First-principles data

Formula; System; Theory; Remark; log₁₀ of the uptake-rate ratio of TiN(100) to Si3N4 at 250 °C; log₁₀ of the uptake-rate ratio of TiN(100) to Si3N4 at 350 °C
clean TiN(100) vs. amorphous Si3N4 (4.3 NH2/nm², 4.3 NH/nm²); "initial uptake of bis(ethylcyclopentadienyl)ruthenium after the inhibitor 1,3-dimethylimidazol-2-ylidene (100 Pa; a layer with a one-molecule gap in each cell wherever it stays), precursor pressure of 10 Pa"; transition-state theory on r2SCAN+rVV10 (no better than guessing on published processes); "this method missed its lab check on sticking probabilities; first steps on ideal surfaces, not a film's selectivity; one patch of a glass that a learned potential made; the slab has a lower form; this approach missed its lab check on selectivity; uptake on Si3N4 is rough; uptake on TiN(100) is rough"; 7.2; 6.2